Within HSE06, β-cristobalite SiO2 [I-42d] (+4.5% shear strain between [100] and [001]) (remark: doubtful: two programs disagree under PBEsol) is found to have a directional harmonic mean hole mass ⟨1/m$_{h}$*⟩⁻¹ of 1.995 mₑ.
Ba$_{2}$Al$_{2}$O$_{5}$ [P4/mmm] was studied in SevenNet-0 (machine-learned potential), where its Voigt–Reuss–Hill shear modulus equals 66.08 GPa, its modulus of elasticity (Hill average) equals 168.9 GPa, its second-order elastic constant C$_{11}$ equals 181.8 GPa, its second-order elastic constant C$_{12}$ equals 139.7 GPa, its second-order elastic constant C$_{13}$ equals 65.03 GPa and its second-order elastic constant C$_{33}$ equals 240.7 GPa.
WCoPt2 [I4/mmm] (no spin) was studied in PBEsol, where its volume per atom equals 14 Å³ per atom.
Within r2SCAN, TlKIn$_{2}$O$_{2}$ [Cm] (pressurized to 6 GPa) is found to have a length of lattice vector a of 11.23 angstrom, a unit-cell parameter b of 3.300 angstrom, a unit-cell parameter c of 6.325 angstrom, a volumetric mass density of 7.266 g/cm3, a mean nearest-neighbor separation of 2.337 angstrom and a minimum first-shell distance around Tl of 2.707 angstrom.
indium bismuthide [P$\bar{6}$m2] was studied in PBEsol, where its Fermi velocity averaged over the Fermi surface equals 9.772 10⁵ m/s.
Within PET-MAD-S 1.6 (machine-learned potential), Ag$_{2}$ZnSiS$_{2}$Te$_{2}$ [C2] (remark: without LO-TO splitting) is found to have a highest optical phonon frequency at Γ of 469 cm^-1.
Li$_{2}$MnSiSe$_{4}$ [I$\bar{4}$2m] (+0.75% biaxial strain parallel to (001)) was studied in r2SCANh, where its calculated band gap equals 2.9 eV.
Within PBEsol, Cr$_{3}$Pt [Pm$\bar{3}$m] is found to have an E$_{form}$ of 0.0 eV per atom.
Within r2SCAN, LiSeAsS [Cm] (+0.5% biaxial strain parallel to (100)) (remark: doubtful) is found to have a CBM effective mass of 0.12 mₑ.
Within N12, MgCd3STe3 [P3m1] is found to have a volume per atom of 31 Å³ per atom.
Within rev-vdW-DF2, HfSnS2Te2 [P-3m1] is found to have a DOS near E$_{F}$ (about ±0.2 eV) of 0.213 states/eV per atom.
Within LDA, ZrCo$_{5}$ [Cmmm] (remark: doubtful: it includes the strain energy of another functional's geometry) is found to have an E$_{form}$ of -0.1 eV per atom.
Within GW (G₀W₀@PBE), YAuO$_{2}$ [P6$_{3}$/mmc] (+3% [11$\bar{2}$0] uniaxial strain) is found to have a calculated band gap of 3.6 eV.
Within PET-MAD-S 1.6+D3(BJ) (machine-learned potential), Ga$_{3}$AlSe$_{3}$S [P3m1] is found to have a volume per atom of 24 Å³ per atom.
AgSnBi [Cm] was studied in PBEsol, where its E$_{form}$ equals 0.0 eV per atom.
AgCu$_{2}$HfSe$_{4}$ [I$\bar{4}$2m] was studied in r2SCAN, where its volume per atom equals 24 Å³ per atom.
Hf$_{3}$IrAu$_{2}$Al$_{3}$ [P$\bar{6}$2m] was studied in LDA+SOC, where its calculated band gap equals 0.0 eV.
Within GW (G₀W₀@r2SCAN), rhombohedral sulfur (pressurized to 1.5 GPa) is found to have a calculated direct band gap of 3.649 eV.
Within optB86b-vdW, C$_{6}$H$_{3}$I$_{3}$ [P2$_{1}$2$_{1}$2$_{1}$] (pressurized to 6 GPa) is found to have a CBM effective mass of 1.01 mₑ.
Within PBEsol, AlWTiHf2N5 [Imm2] (-1% uniaxial strain along [010]) is found to have a DOS near E$_{F}$ (about ±0.2 eV) of 0.388 states/eV per atom, a strain energy of 1.926 meV/atom and a uniaxial stress σ (positive in tension) of -6.060 GPa.
Within PBEsol, BaMn$_{4}$O$_{7}$ [P6$_{3}$/m] (remark: not the ground state) is found to have a lowest ω$_{opt}$(Γ) (< 0 if imaginary) of 57.40 cm^-1.
VPtAl [P6$_{3}$/mmc] (ferromagnetic (0001) planes stacked antiferromagnetically) was studied in r2SCAN (remark: doubtful: this method may have relaxed the cell to another structure than the given one), where its volume per atom equals 15 Å³ per atom.
t-selenium (shear strain of +1.5% between the [11$\bar{2}$0] and [0001] directions) was studied in rev-vdW-DF2 (remark: doubtful: it relaxed to a cell whose proportions differ from the given one's by over 8%), where its calculated band gap equals 0.4 eV. In experiments on unstrained Se (P3121), the band gap is 1.81 eV.
SnGeSeTe [Pm] was studied in r2SCAN+rVV10, where its length of lattice vector a equals 4.725 angstrom, its unit-cell parameter b equals 4.104 angstrom, its unit-cell parameter c equals 11.54 angstrom, its volumetric mass density equals 5.908 g/cm3, its mean nearest-neighbor separation equals 2.701 angstrom and its conventional-cell β equals 90.54 degrees.
Within AM05, rock-salt cadmium selenide is found to have a DOS near E$_{F}$ (about ±0.2 eV) of 0.316 states/eV per atom and a Fermi velocity averaged over the Fermi surface of 4.102 10⁵ m/s.
Within SCAN+rVV10, SbNi$_{2}$GaO$_{6}$ [R3] (remark: doubtful) is found to have a directional harmonic mean hole mass ⟨1/m$_{h}$*⟩⁻¹ of 4.085 mₑ.
Within SCAN, SrCu$_{2}$SiTe$_{4}$ [I222] is found to have a calculated band gap of 0.0 eV.
Within r2SCAN+D3(BJ), Pt$_{3}$ZrTeSe$_{7}$ [P3m1] (-1.5% [11$\bar{2}$0] uniaxial strain) is found to have a DOS near E$_{F}$ (about ±0.4 eV) of 0.195 states/eV per atom, a strain energy of 1.844 meV/atom and a uniaxial stress σ (positive in tension) of -1.770 GPa.
Within HSE06, Al$_{3}$B$_{2}$Sb$_{5}$ [I$\bar{4}$m2] (under biaxial strain of -4.5% in the (001) plane, other dimensions fixed) (remark: doubtful: two programs disagree under PBEsol) is found to have a strain energy of 54.78 meV/atom.
K2Na2PoSe [P4/nmm] was studied in PBEsol, where its calculated direct band gap equals 1.283 eV.
CN$_{2}$OS$_{2}$ [P2$_{1}$2$_{1}$2$_{1}$] was studied in LDA (remark: doubtful: it includes the strain energy of another functional's geometry), where its E$_{form}$ equals 0.1 eV per atom.
D022 niobium trialuminide was studied in r2SCAN, where its E$_{form}$ equals -0.5 eV per atom.